Computed values

Task: estimate the r²SCAN+rVV10 result for EuMn2O8 in No. 164.
Answer: states at the Fermi level per eV per atom of its element (Eu 5d) 0.071, states at the Fermi level per eV per atom of its element (Eu 4f) 2.81, states at the Fermi level per eV per atom of its element (Mn 3d) 0.42 and states at the Fermi level per eV per atom of its element (O 2p) 0.11

Task: estimate the r²SCAN+rVV10 result for Rb3SrCu2Cl9 in No. 164.
Answer: energy above hull 69 meV/atom, cohesive energy 3.43 eV/atom and density 3.35 g/cm³